{"formula": "K2NiTe", "sg": "Cmcm, No. 63", "xc": "derived from perturbation theory for the dielectric response (r2SCAN)", "greatest of the three principal refractive indices": 4.56, "average transverse effective charge of nickel [e]": -0.66}
{"formula": "BiInTe3", "sg": "R-3m, No. 166", "xc": "derived from perturbation theory for the dielectric response (r2SCAN)", "greatest of the three principal refractive indices": 4.63, "average transverse effective charge of indium [e]": 4.73}
{"formula": "TlScSe2", "sg": "R-3m, No. 166", "xc": "derived from perturbation theory for the dielectric response (r2SCAN)", "greatest of the three principal refractive indices": 3.11, "maximum principal value of the scandium Born effective charge tensor [e]": 4.43}
{"formula": "V2O5", "sg": "P4/nmm", "xc": "derived from perturbation theory for the dielectric response (r2SCAN)", "greatest of the three principal refractive indices": 2.51, "maximum principal value of the vanadium Born effective charge tensor [e]": 8.46}
{"formula": "VO2(OH)", "sg": "Cc", "xc": "derived from perturbation theory for the dielectric response (r2SCAN)", "greatest of the three principal refractive indices": 2.59, "maximum principal value of the vanadium Born effective charge tensor [e]": 7.46}
{"formula": "VO2F", "sg": "Cc, No. 9", "xc": "derived from perturbation theory for the dielectric response (r2SCAN)", "greatest of the three principal refractive indices": 2.57, "maximum principal value of the vanadium Born effective charge tensor [e]": 7.96}
{"formula": "WS2", "sg": "P31m, No. 157", "xc": "derived from perturbation theory for the dielectric response (r2SCAN)", "greatest of the three principal refractive indices": 4.84, "average transverse effective charge of tungsten [e]": -0.98}
{"formula": "RbTlSb2Te4", "sg": "R-3m, No. 166", "xc": "derived from perturbation theory for the dielectric response (r2SCAN)", "greatest of the three principal refractive indices": 4.56, "average transverse effective charge of antimony [e]": 6.14}
{"formula": "BiSn3Se4Br", "sg": "Cm, No. 8", "xc": "derived from perturbation theory for the dielectric response (r2SCAN)", "greatest of the three principal refractive indices": 4.57, "average transverse effective charge of bismuth [e]": 6.12}
{"formula": "Ba3PtTe2", "sg": "Immm, No. 71", "xc": "derived from perturbation theory for the dielectric response (r2SCAN)", "greatest of the three principal refractive indices": 2.57, "average transverse effective charge of platinum [e]": -2.27}
{"formula": "1T'''-MoS2", "sg": "P31m, No. 157", "xc": "derived from perturbation theory for the dielectric response (r2SCAN)", "greatest of the three principal refractive indices": 4.46, "average transverse effective charge of molybdenum [e]": 2.22}
{"formula": "CsHfIO6", "sg": "P4122", "xc": "derived from perturbation theory for the dielectric response (r2SCAN)", "greatest of the three principal refractive indices": 1.94, "maximum principal value of the hafnium Born effective charge tensor [e]": 7.09}
{"formula": "TaSF3", "sg": "Immm", "xc": "derived from perturbation theory for the dielectric response (r2SCAN)", "greatest of the three principal refractive indices": 4.37, "maximum principal value of the tantalum Born effective charge tensor [e]": 17.10}
{"formula": "TlNbOCl4", "sg": "C2, No. 5", "xc": "derived from perturbation theory for the dielectric response (r2SCAN)", "greatest of the three principal refractive indices": 2.21, "maximum principal value of the niobium Born effective charge tensor [e]": 6.25}
{"formula": "ZrTi2S6", "sg": "P-31m, No. 162", "xc": "derived from perturbation theory for the dielectric response (r2SCAN)", "greatest of the three principal refractive indices": 3.86, "maximum principal value of the zirconium Born effective charge tensor [e]": 7.50}
{"formula": "NaTlBa2Te4", "sg": "I-42m, No. 121", "xc": "derived from perturbation theory for the dielectric response (r2SCAN)", "greatest of the three principal refractive indices": 2.91, "average transverse effective charge of thallium [e]": 2.97}